## CoNiSi (Pnma, No. 62)
r2SCAN meta-GGA results
energy of formation: -0.41 eV/atom

## SrLaAsS (R3m, No. 160)
r²SCAN+rVV10 results
energy of formation: -2.09 eV/atom